Simulation summary

V₂WCr₃ [Cmmm] by r²SCAN => density of electronic states g(E) within roughly 0.2 eV on either side of the Fermi level 0.582 states/eV per atom
FePd₂Ni₅ [I4/mmm], (100) face, 9.1 Å film by HSE12s => density of electronic states g(E) within roughly 0.2 eV on either side of the Fermi level 0.239 states/eV per atom, electron spin polarization in an energy window around EF -11.65 %, maximum spin magnetic moment on a single atom 3.448 Bohr magnetons
BaLa₂Se₃ [P3̄m1], (101̄0) face, 11.3 Å film by HSE12 => density of electronic states g(E) within roughly 0.2 eV on either side of the Fermi level 0.346 states/eV per atom
Ni₂B [Fm3̄m] by r2SCAN+rVV10 => density of electronic states g(E) within roughly 0.2 eV on either side of the Fermi level 0.390 states/eV per atom, ⟨vF⟩ 5.411 10⁵ m/s
MgNi2Ga [P4/mmm], (110) surface, 4.1 Å film by MS-PBEl (remark: doubtful) => density of electronic states g(E) within roughly 0.2 eV on either side of the Fermi level 0.785 states/eV per atom
MgScCu₂, (101̄0) slab, about 11 Å thick (on the ordered crystal's own axes) by r²SCAN => density of electronic states g(E) within roughly 0.2 eV on either side of the Fermi level 0.680 states/eV per atom
SnGe3 [R-3] by r2SCAN+SOC => density of electronic states g(E) within roughly 0.2 eV on either side of the Fermi level 0.191 states/eV per atom
PdCuZnAl, (110) film, about 11 Å thick, with In for the outermost Al by LDA => density of electronic states g(E) within roughly 0.2 eV on either side of the Fermi level 0.325 states/eV per atom
ordered Mg₁.₅Zn₁.₅La [R3m], (112̄0) face, 7.5 Å film by HSE06 => density of electronic states g(E) within roughly 0.2 eV on either side of the Fermi level 0.543 states/eV per atom
NbPtGe [Pnma], (010) face, 3.9 Å film by v2-sregTM => density of electronic states g(E) within roughly 0.2 eV on either side of the Fermi level 0.602 states/eV per atom
Mg₃Zn₂In [P4/mmm], (110) face, 4.6 Å film by HSE06 (remark: doubtful) => density of electronic states g(E) within roughly 0.2 eV on either side of the Fermi level 0.459 states/eV per atom
Sc₂Ni₆B [Fm3̄m], (111) face, 17.3 Å film by LDA => density of electronic states g(E) within roughly 0.2 eV on either side of the Fermi level 0.499 states/eV per atom